Computed values

Crystal, Symmetry, Method, Result
Ba6 Bi3 Sb1, P2₁/c, r²SCAN+rVV10, mean Bader effective charge QB of Ba 1.26 e; mean Bader effective charge QB of Bi -1.88 e; mean Bader effective charge QB of Sb -1.91 e
β-ZrNiH, Cmcm, r2SCAN, mean Bader effective charge QB of Zr 1.63 e; mean Bader effective charge QB of Ni -0.97 e; mean Bader effective charge QB of H -0.66 e
Ce3 Na4 S8 Tl1, R3̄m, r2SCAN, mean Bader effective charge QB of Na 0.87 e; mean Bader effective charge QB of Tl 0.81 e; mean Bader effective charge QB of Ce 1.93 e; mean Bader effective charge QB of S -1.26 e
Fe1 Ni2, C2/m, r2SCAN, mean Bader effective charge QB of Fe 0.38 e; mean Bader effective charge QB of Ni -0.19 e
Tl3SmHo2S6, C2/m, r²SCAN+rVV10, mean Bader effective charge QB of Tl 0.61 e; mean Bader effective charge QB of Sm 1.93 e; mean Bader effective charge QB of Ho 1.95 e; mean Bader effective charge QB of S -1.28 e
C₃H₇NO₂, P2₁2₁2₁, r²SCAN+rVV10, mean Bader effective charge QB of C 0.75 e; mean Bader effective charge QB of H 0.21 e; mean Bader effective charge QB of O -1.28 e; mean Bader effective charge QB of N -1.15 e
Au2 V1 Zr5, P4̄m2, r2SCAN, mean Bader effective charge QB of Zr 0.88 e; mean Bader effective charge QB of V 0.19 e; mean Bader effective charge QB of Au -2.28 e
Cl8 Co2 Rb1 Sb1, R3̄, r²SCAN+U+rVV10, mean Bader effective charge QB of Rb 0.90 e; mean Bader effective charge QB of Co 1.22 e; mean Bader effective charge QB of Sb 1.72 e; mean Bader effective charge QB of Cl -0.63 e
In8 Mg2 Ni1, P4/mmm, r2SCAN, mean Bader effective charge QB of Mg 1.46 e; mean Bader effective charge QB of Ni -0.50 e; mean Bader effective charge QB of In -0.30 e
Ag2 Ca1 Mg4, P4₂/mnm, r2SCAN, mean Bader effective charge QB of Ca 1.40 e; mean Bader effective charge QB of Mg 1.18 e; mean Bader effective charge QB of Ag -3.06 e
As2 Ba2 Sc1, Ibam, r²SCAN+rVV10, mean Bader effective charge QB of Ba 1.22 e; mean Bader effective charge QB of Sc 1.45 e; mean Bader effective charge QB of As -1.95 e
MnSn2, I4/mcm, r2SCAN, mean Bader effective charge QB of Mn 0.28 e; mean Bader effective charge QB of Sn -0.14 e
C₁₄H₁₃CuN₂O₆P, P1̄, r²SCAN+rVV10, mean Bader effective charge QB of N -1.32 e; mean Bader effective charge QB of H 0.23 e; mean Bader effective charge QB of Cu 1.23 e; mean Bader effective charge QB of C 0.22 e; mean Bader effective charge QB of P 3.66 e; mean Bader effective charge QB of O -1.38 e
O1 Pu1 Se2 Sn1, P4/nmm, r²SCAN+rVV10, mean Bader effective charge QB of Pu 2.13 e; mean Bader effective charge QB of Sn 1.05 e; mean Bader effective charge QB of O -1.28 e; mean Bader effective charge QB of Se -0.95 e
Cr1 Mn5 Ti4, P4/mmm, r2SCAN, mean Bader effective charge QB of Ti 1.08 e; mean Bader effective charge QB of Cr 0.17 e; mean Bader effective charge QB of Mn -0.90 e
Cr4CP2, P-62m, r2SCAN, mean Bader effective charge QB of Cr 1.01 e; mean Bader effective charge QB of C -1.59 e; mean Bader effective charge QB of P -1.23 e